First-principles data

Within DFT-HSE06, a (001) film of RaCrS2 (about 9 Å thick (on the ordered crystal's own axes), with Se for the outermost S) is found to have a largest local magnetic moment (spin contribution) of 3.481 μB. Within WC, the MnZn2N3(110) surface (space group Cmc21) (9.4 Å thick) (remark: not the ground state) is found to have a magnetic moment per atom of 0.3 μB/atom.